Computed values

We ran PBEsol, Reuss's bound at 300 K on L21 Ru2NbAl and found that its Reuss bulk modulus at 300 K by PBEsol is 243 GPa.
We ran PBEsol, Reuss's bound at 300 K on intermetallic Au2HfAl (space group No. 225) and found that its Reuss bulk modulus at 300 K by PBEsol is 151 GPa.
We ran PBEsol, Reuss's bound at 300 K on full-Heusler Fe2NbAl (space group Fm-3m) and found that its Reuss bulk modulus at 300 K by PBEsol is 222 GPa.